{"compound": "SiH₂I₂ adsorbate on the Si-terminated (011) surface of PtSi (axis setting b < a < c) precovered with 10.1 F atoms per nm²", "system": "supercell area of 1.58 nm²", "method": "RPBE//rev-vdW-DF2", "remark": "the same calculation in rev-vdW-DF2 missed its lab check on clean surfaces; the surface itself rearranges; the layer rearranges into a lower form than its reference; an adsorbed state may be short-lived; it may split as it lands; the layer has a lower arrangement that the search missed; may include a further rebuilding of the surface; it binds differently on the clean surface", "change in adsorption energy from the clean surface (positive if weaker) [eV]": -0.04}
{"compound": "NbP", "space_group": "#109", "system": "unsupported 1.84-nm-thick nanosheet with (100) faces, made, number of atomic layers N = 11", "method": "RPBE on rescaled r²SCAN geometries", "remark": "not checked against measurements", "excess energy over the bulk crystal (0 K) [eV/atom]": 0.267, "excess energy per nominal surface area (0 K) [J/m²]": 2.43}